Calculated properties

- a-InGaZnO4 model prepared by cooling at 270 K/ps, O atom (bonded to 2 In and 1 Ga; 3.08 Å from the defect) at an O vacancy (charge 0; the missing O was bonded to 2 In, 1 Ga and 1 Zn; nearest metals Ga at 1.6 Å, In at 1.9 Å, Zn at 2.0 Å, In at 2.3 Å and In at 3.6 Å): LAK on r2SCAN geometries (remark: such values missed their lab check; a learned potential made the glass) ¹⁷O NMR quadrupolar coupling parameter C_Q 3.48 MHz
- amorphous indium-gallium oxide (3:1 In:Ga), O atom (bonded to 3 In; 3.87 Å from the defect) at interstitial H (charge +1; as a hydroxyl; nearest metals In at 2.5 Å, In at 2.6 Å, In at 2.8 Å, In at 2.9 Å and In at 2.9 Å): LAK on r2SCAN geometries (remark: such values missed their lab check; a learned potential made the glass) ¹⁷O NMR quadrupolar coupling parameter C_Q 5.45 MHz
- amorphous Ga2O3, O atom (of a hydroxyl; neighbours Ga at 1.85 Å (which has 4 O), Ga at 2.16 Å (5 O); H at 0.985 Å; 0.99 Å from the defect) at an O vacancy holding two H (charge +2; as one H on metal and a hydroxyl; the missing O was bonded to 3 Ga; nearest metals Ga at 1.8 Å, Ga at 1.8 Å, Ga at 2.6 Å, Ga at 3.1 Å and Ga at 3.5 Å): HSE06 on r2SCAN geometries (remark: such values missed their lab check; a learned potential made the glass) ¹⁷O NMR quadrupolar coupling parameter C_Q 8.02 MHz, electric field gradient asymmetry parameter 0.31
- amorphous indium-gallium oxide (1:1 In:Ga), O atom (bonded to 2 In and 1 Ga; 2.53 Å from the defect) at interstitial H (charge -1; as H on metal; nearest metals Ga at 1.8 Å, In at 2.0 Å, In at 2.7 Å, In at 3.1 Å and In at 3.4 Å): HSE06 on r2SCAN geometries (remark: such values missed their lab check; a learned potential made the glass; usually not the lowest form at this charge; includes a lasting rearrangement of the glass) ¹⁷O NMR quadrupolar coupling parameter C_Q 5.13 MHz
- amorphous In2O3, O atom (bonded to 3 In at 2.04 to 2.07 Å), defect-free, quenched sample 3: r2SCAN with semicore states (remark: such values missed their lab check; a learned potential made the glass) ¹⁷O NMR quadrupolar coupling parameter C_Q 4.51 MHz
- amorphous In-Zn oxide (In:Zn = 1:1), O atom (bonded to 4 In; 3.91 Å from the defect) at interstitial H (charge +1; as a hydroxyl; nearest metals Zn at 2.3 Å, Zn at 2.5 Å, In at 2.6 Å, Zn at 2.9 Å and In at 2.9 Å): DFT (r2SCAN) (remark: such values missed their lab check; a learned potential made the glass) ¹⁷O NMR quadrupolar coupling parameter C_Q -1.99 MHz, electric field gradient asymmetry parameter 0.82
- amorphous InGaZnO_x (In/Ga/Zn molar ratio 2/1/3), O atom (bonded to 3 In and 1 Zn at 2.07 to 2.37 Å), sample 2, generated by quenching, no defect introduced: r2SCAN with semicore states (remark: such values missed their lab check; a learned potential made the glass) ¹⁷O NMR quadrupolar coupling parameter C_Q 2.79 MHz
- amorphous InGaZnO_x (In/Ga/Zn molar ratio 2/2/1), O atom (bonded to 1 In and 2 Ga at 1.80 to 2.10 Å), sample 1, generated by quenching, no defect introduced: DFT (r2SCAN) (remark: such values missed their lab check; a learned potential made the glass) ¹⁷O NMR quadrupolar coupling parameter C_Q 5.11 MHz, electric field gradient asymmetry parameter 0.65
- amorphous Ga-Zn oxide (Ga:Zn = 1:1), O atom (bonded to 2 Ga and 1 Zn; 2.96 Å from the defect) (the lower in coupling of 2 such) at an O vacancy holding one H (charge +1; as H on metal; the missing O was bonded to 1 Ga and 3 Zn; nearest metals Zn at 1.7 Å, Zn at 1.8 Å, Zn at 2.6 Å, Ga at 3.2 Å and Ga at 3.2 Å): HSE06 on r2SCAN geometries (remark: such values missed their lab check; a learned potential made the glass; includes a lasting rearrangement of the glass; the sign means little, as η is near 1) ¹⁷O NMR quadrupolar coupling parameter C_Q -5.37 MHz
- amorphous InGaZnO_x (In/Ga/Zn molar ratio 1/1/2), O atom (bonded to 1 In, 1 Ga and 1 Zn; 3.88 Å from the defect) at interstitial H (charge -1; as H on metal; nearest metals Zn at 1.7 Å, In at 1.9 Å, Zn at 3.2 Å, Ga at 3.3 Å and Ga at 3.3 Å): HSE06 on r2SCAN geometries (remark: such values missed their lab check; a learned potential made the glass; usually not the lowest form at this charge) ¹⁷O NMR quadrupolar coupling parameter C_Q 5.64 MHz
- amorphous InGaZnO_x (In/Ga/Zn molar ratio 1/3/2), O atom (bonded to 1 In and 2 Ga; 2.35 Å from the defect) at interstitial H (charge +1; as a hydroxyl; nearest metals Ga at 2.3 Å, Zn at 2.7 Å, In at 2.7 Å, Ga at 2.9 Å and In at 2.9 Å): LAK on r2SCAN geometries (remark: such values missed their lab check; a learned potential made the glass) ¹⁷O NMR quadrupolar coupling parameter C_Q 4.61 MHz
- amorphous InGaZnO_x (In/Ga/Zn molar ratio 2/1/2), O atom (bonded to 2 In and 1 Zn; to 2 In and 2 Zn without the defect; 2.82 Å from the defect) at an O vacancy holding one H (charge -1; as H on metal; the missing O was bonded to 2 Ga and 1 Zn; nearest metals Zn at 1.7 Å, Ga at 1.8 Å, Ga at 2.6 Å, Zn at 2.9 Å and In at 3.2 Å): LAK on r2SCAN geometries (remark: such values missed their lab check; a learned potential made the glass; it may ionize in a larger cell; metals trap two of the electrons, and in HSE06 such forms are almost never as stable as charge +1; includes a lasting rearrangement of the glass; the sign means little, as η is near 1) ¹⁷O NMR quadrupolar coupling parameter C_Q -3.25 MHz
- amorphous InGaZnO_x (In/Ga/Zn molar ratio 4/1/1), O atom (bonded to 3 In and 1 Ga at 1.92 to 2.35 Å), sample 3, generated by quenching, no defect introduced: HSE06 on r2SCAN geometries (remark: such values missed their lab check; a learned potential made the glass) ¹⁷O NMR quadrupolar coupling parameter C_Q -2.80 MHz
- amorphous InGaZnO_x (In/Ga/Zn molar ratio 3/1/1), O atom (bonded to 3 In and 1 Zn; to 4 In and 1 Zn without the defect; 2.92 Å from the defect) at an O vacancy (charge +2; the missing O was bonded to 2 In and 2 Zn; nearest metals Zn at 2.2 Å, Zn at 2.7 Å, In at 2.9 Å, Ga at 3.1 Å and Ga at 3.1 Å): DFT (r2SCAN) (remark: such values missed their lab check; a learned potential made the glass) ¹⁷O NMR quadrupolar coupling parameter C_Q 2.53 MHz, electric field gradient asymmetry parameter 0.73
- amorphous InGaZnO_x (In/Ga/Zn molar ratio 5/1/6), O atom (bonded to 1 Ga and 2 Zn; 3.26 Å from the defect) at interstitial H (charge -1; as H on metal; nearest metals Zn at 1.7 Å, Zn at 1.7 Å, Zn at 1.8 Å, In at 2.9 Å and Zn at 3.3 Å): LAK on r2SCAN geometries (remark: such values missed their lab check; a learned potential made the glass; usually not the lowest form at this charge; includes a lasting rearrangement of the glass; the sign means little, as η is near 1) ¹⁷O NMR quadrupolar coupling parameter C_Q -2.63 MHz
- amorphous InGaZnO_x (In/Ga/Zn molar ratio 1/3/6), O atom (of a hydroxyl; neighbours Zn at 1.98 Å (which has 4 O), In at 2.13 Å (5 O); H at 0.970 Å; 0.97 Å from the defect) at an O vacancy holding two H (charge +2; as one H on metal and a hydroxyl; the missing O was bonded to 1 Ga and 3 Zn; nearest metals Ga at 1.8 Å, Zn at 2.1 Å, Zn at 2.3 Å, Zn at 2.8 Å and Zn at 3.3 Å): DFT (r2SCAN) (remark: such values missed their lab check; a learned potential made the glass; the structure isn't a minimum in HSE06; the sign means little, as η is near 1) ¹⁷O NMR quadrupolar coupling parameter C_Q 7.38 MHz, electric field gradient asymmetry parameter 0.89
- amorphous In-Zn oxide (In:Zn = 1:3), O atom (bonded to 4 Zn; 2.89 Å from the defect) at an O vacancy holding one H (charge +1; as H on metal; the missing O was bonded to 1 In and 3 Zn; nearest metals In at 1.9 Å, Zn at 2.0 Å, Zn at 2.0 Å, Zn at 2.3 Å and Zn at 3.4 Å): LAK on r2SCAN geometries (remark: such values missed their lab check; a learned potential made the glass; includes a lasting rearrangement of the glass) ¹⁷O NMR quadrupolar coupling parameter C_Q 2.32 MHz
- amorphous indium-zinc oxide (2:1 In:Zn), O atom (bonded to 2 In and 1 Zn; to 3 In and 1 Zn without the defect; 3.19 Å from the defect) at an O vacancy (charge 0; the missing O was bonded to 3 In and 1 Zn; nearest metals In at 1.7 Å, Zn at 1.8 Å, In at 2.2 Å, In at 3.0 Å and In at 3.3 Å): DFT (r2SCAN) (remark: such values missed their lab check; a learned potential made the glass; it may ionize in a larger cell) ¹⁷O NMR quadrupolar coupling parameter C_Q -1.49 MHz, electric field gradient asymmetry parameter 0.69
- amorphous InGaZnO_x (In/Ga/Zn molar ratio 2/1/1), O atom (bonded to 1 In, 2 Ga and 1 Zn at 1.88 to 2.48 Å), sample 6, generated by quenching, no defect introduced: HSE06 on r2SCAN geometries (remark: such values missed their lab check; a learned potential made the glass) ¹⁷O NMR quadrupolar coupling parameter C_Q 2.83 MHz
- amorphous indium-zinc oxide (1:5 In:Zn), O atom (bonded to 1 In and 3 Zn; 3.76 Å from the defect) at an O vacancy (charge 0; the missing O was bonded to 3 In; nearest metals In at 1.8 Å, In at 1.9 Å, In at 2.3 Å, Zn at 3.1 Å and Zn at 3.2 Å): HSE06 on r2SCAN geometries (remark: such values missed their lab check; a learned potential made the glass) ¹⁷O NMR quadrupolar coupling parameter C_Q -2.44 MHz